Ge dangling bond back-bonded to three Ge atoms near the GeO₂/Ge(110) interface, 0.7 Å on the germanium side of interface no. 2 / r²SCAN (remark: one site in one model; shallow levels aren't counted) / stable charge state throughout the Ge band gap -1 e